Calculated properties

| Crystal | System | Method | Remark | Result |
|---|---|---|---|---|
| bare RuAl(110) | ordered monolayer of the carboxylic acid C7H6O2 (R-COOH → RCOO* + ½ H2, R = phenyl), 3.19 molecules per nm², 2 per cell | rev-vdW-DF2 | this kind of calculation missed its lab check; r2SCAN+rVV10's magnetism here may be an artefact; a carboxylate has bent over, and binds through its carbon too; a ring has leant over, and binds through its carbons | monolayer thickness (from the uncoated surface's top atom to the molecules', not counting H) 4.9 Å |
| clean (110)-oriented AlAs surface | reaction PH2C(CH3)3(g) → PHC(CH3)3* + H* (dissociative adsorption; PHC(CH3)3 goes to the Al atom and H to the As atom) at two bonded surface atoms (bare Al and bare As), 1.36 nm² surface cell | RPBE//r²SCAN+rVV10 | not checked against measurements | adsorption energy before reaction (negative if bound) -0.50 eV; reaction energy (from the separated reactants to the product) 0.30 eV |
| baddeleyite (zirconium oxide) | vanadium-for-Zr substitution, charge +2, spin 1/2, about C1 symmetry, nucleus: O with 1 V at 1.71 Å and 2 Zr at 2.28 to 2.45 Å, 2.6 Å from the atom with the most spin | HSE06 | a lower, rearranged state exists | isotropic ¹⁷O hyperfine coupling a -4.73 MHz; axial ¹⁷O hyperfine coupling b (A∥ = a + 2b) -4.26 MHz; quadrupole coupling eQVzz/h of ¹⁷O -1.82 MHz; field-gradient asymmetry η 0.48; net spin on the atom (in its Voronoi cell) 0.023 electrons; net s spin on the atom (in its PAW sphere) 0.001 electrons |
| reactant complex of the gas-phase protolysis Ir(acac)(cod) + (CH3)3CNH2 → Ir((CH3)3CNH)(cod) + Hacac | singlet; Hacac: acetylacetone (enol), acac: acetylacetonate, cod: 1,5-cyclooctadiene | r²SCAN-D4//ωB97X-D3(BJ) | not checked against measurements | enthalpy at 298 K relative to the separated reactants -22.1 kJ/mol |